Simulation summary

BEEF-vdW predicts that La<sub>2</sub>SnGe (Pm) (remark: doubtful: it includes the strain energy of another functional's geometry) has a LaSn–LaGe mixing energy (Cmcm endmembers as reference) of 20.28 meV/atom.
LAK gives La<sub>4</sub>SnGe<sub>3</sub> (Cm) (remark: doubtful: it includes the strain energy of another functional's geometry) a LaSn–LaGe mixing energy (Cmcm endmembers as reference) of 23.13 meV/atom.